DFT results

Compound	Symmetry	Functional	Bulk DOS at the Fermi level [states/(eV atom)]
RuSi	Pm-3m	RPBE on rescaled r2SCAN geometries	0.135
cubic tungsten	Im-3m	DFT-r2SCAN	0.370
orthorhombic Cu3Al	Pmmn	PBEsol on rescaled r2SCAN geometries	0.322
cubic iridium	Fm-3m	PBEsol on rescaled r2SCAN geometries	0.895
Ta	Im-3m	PBEsol on rescaled r2SCAN geometries	1.26
cubic rhodium	Fm-3m	PBEsol on rescaled r2SCAN geometries	1.24
cubic molybdenum	Im-3m	PBEsol + non-self-consistent spin-orbit coupling on rescaled r2SCAN geometries	0.583
orthorhombic platinum silicide	Pnma	DFT-r2SCAN	0.222
Ag	Fm-3m	RPBE on rescaled r2SCAN geometries	0.284
TaSi2	P6222	PBEsol on rescaled r2SCAN geometries	0.326